Q: What does r2SCAN+rVV10 give for AgC4N3 (Ima2)?
A: The median optical transition energy E_med is 6.815 eV.

Q: What does MGGAC give for CuYS2 (P-4m2)?
A: The median optical transition energy E_med is 5.619 eV.

Q: What does r2SCAN give for NaHg2InS4 (Cm)?
A: The median optical transition energy E_med is 4.751 eV.

Q: What does r2SCAN give for lithium pertechnetate (Cmcm) (on the lattice of LiMnO4)?
A: The median optical transition energy E_med is 6.707 eV.

Task: estimate the r2SCAN+rVV10 result for selenium dioxide (P4_2/mbc) (+6.75% shear strain between [110] and [001]).
Answer: median optical transition energy E_med 7.210 eV

Q: What does r2SCAN give for strontium borophosphate (P3_221) (on the lattice of BaBPO5)?
A: The median optical transition energy E_med is 13.46 eV.

Task: estimate the r2SCAN result for MgB2GeO6 (R-3).
Answer: median optical transition energy E_med 12.79 eV

Task: estimate the HSE06 result for SrVSbO6 (P-1) (P-1 order with 67% unlike pairs).
Answer: median optical transition energy E_med 8.048 eV